Simulation summary

r2SCAN+rVV10 with PBEsol's Born charges and ε∞ predicts that a (100) TiO2/GeO2 SL (anatase) (2 and 1 cation planes in turn, stress-free, space group Imma, the ideal anatase cell's axes, single domain at 0 K and fixed strain) (remark: this method missed its lab check) has a dielectric constant perpendicular to the layers from a finite difference between ±1 MV/cm of 30.0, an electric-field-induced polarisation along the stacking direction at 1 MV/cm of 2.57 μC/cm2 and a volumetric energy density on charging to 1 MV cm⁻¹ perpendicular to the layer planes of 1.28 J/cm³.
LDA predicts that rutile-structured TiO2 with In-for-Ti and Cl-for-O substitutions (1 and 1, respectively, per 16-f.u. supercell) (lowest arrangement found, stress-free, space group Cm, the ideal rutile cell's axes a ≤ b, single domain at 0 K and fixed strain) (remark: the same calculation in r2SCAN+rVV10 missed its lab check; the rutile cell can't hold a distortion that may lower it; the cell is polar, so this may be a frozen ferroelectric's response; undoped rutile TiO2 comes out much too soft) has a secant permittivity along c between ±1 MV/cm of 244, an induced polarization along c at 1 MV/cm of 21.49 μC/cm2 and an energy storage density at 1 MV/cm along c of 8.92 J/cm³.
LDA gives La-substituted rutile TiO2 with interstitial lithium (8-f.u. supercell, 2 La_Ti, 2 Li_i) (lowest arrangement found, stress-free, space group P1, the ideal rutile cell's axes a ≤ b, single domain at 0 K and fixed strain) (remark: the same calculation in r2SCAN+rVV10 missed its lab check; the rutile cell is partly reconstructed; another form of the cell is lower in this method; undoped rutile TiO2 comes out much too soft) an εr along a between E = −1 and +1 MV/cm of 21.4, a dielectric polarisation induced along a by a 1 MV cm⁻¹ field of 1.81 μC/cm2 and an energy storage density at 1 MV/cm along the a axis of 0.90 J/cm³.
r2SCAN+rVV10 with PBEsol's Born charges and ε∞ predicts that Ce-doped BaTiO3 perovskite (1 Ce replacing Ti per 8 f.u.) (stress-free, space group R3m, pseudocubic axes a ≤ b ≤ c, single domain at 0 K and fixed strain) (remark: this method missed its lab check; the cell is polar, so this may be a frozen ferroelectric's response) has a secant permittivity along c between ±1 MV/cm of 31.3, an electric polarisation induced by a 1 MV/cm field in the less polarisable sense of the c axis of 2.53 μC/cm2, a stored energy density at 1 MV/cm along c (stiffer field polarity) of 1.24 J/cm³, a polarization change ΔP from 0 to 1 MV/cm along the softer of the ±c directions of 2.83 μC/cm2 and a volumetric energy density stored on charging to 1 MV/cm along c with the softer bias polarity of 1.45 J/cm³.
r2SCAN+rVV10 with PBEsol's Born charges and ε∞ predicts that SrTiO3 in the perovskite structure with 4 Bi and 4 Sc substituting for Sr and Ti, respectively, per 8 f.u. (one quasi-random cell, stress-free, space group Cc, pseudocubic axes a ≤ b ≤ c, single domain at 0 K and fixed strain) (remark: this method missed its lab check; the cell is polar, so this may be a frozen ferroelectric's response; omits the quantum motion that keeps real SrTiO3 non-polar) has an εr along a between E = −1 and +1 MV/cm of 60.4, a ΔPa at E = 1 MV/cm (stiffer polarity) of 4.90 μC/cm2, an energy storage density (ESD) at 1 MV/cm in the stiffer of the ±a directions of 2.41 J/cm³, a polarization change ΔP along a under 1 MV/cm applied in the dielectrically softer sense of 5.62 μC/cm2 and a stored energy density ∫E dP from 0 to 1 MV/cm along a, in the softer sense of 2.87 J/cm³.
r2SCAN+rVV10 with PBEsol's Born charges and ε∞ gives a (110) superlattice of rock-salt MgO and ZnO (2 and 1 cation planes in turn, stress-free, space group Immm, pseudocubic axes a ≤ b, single domain at 0 K and fixed strain) (remark: not checked against measurements; r2SCAN+rVV10 misses the rise in permittivity seen in real (Be,Mg)O films) a dielectric constant perpendicular to the layers from a finite difference between ±1 MV/cm of 12.1, an electric-field-induced polarisation along the stacking direction at 1 MV/cm of 0.98 μC/cm2 and a volumetric energy density on charging to 1 MV cm⁻¹ perpendicular to the layer planes of 0.49 J/cm³.
LDA predicts that Sr5Ti4O13:Sn (Ruddlesden-Popper structure, 1 Sn in place of Ti per 2 f.u.) (stress-free, space group C2, the ideal Ruddlesden-Popper cell's axes a ≤ b, single domain at 0 K and fixed strain) (remark: the same calculation in r2SCAN+rVV10 missed its lab check; functionals disagree on whether it's polar; its symmetry isn't settled) has an εr along a between E = −1 and +1 MV/cm of 111, a dielectric polarisation induced along a by a 1 MV cm⁻¹ field of 9.76 μC/cm2 and an energy storage density at 1 MV/cm along the a axis of 4.21 J/cm³.
PBEsol gives perovskite-type GdScO3 ((110) film at 0% biaxial strain, space group P-1, pseudocubic axes a ≤ b, single domain at 0 K and fixed strain) (remark: not checked against measurements) a large-signal εr (E ⊥ film plane, ±1 MV/cm) of 28.2, a P_ind normal to the film (E = 1 MV/cm) of 2.41 μC/cm2 and a dielectric energy storage density under a field of 1 MV/cm perpendicular to the film of 1.20 J/cm³.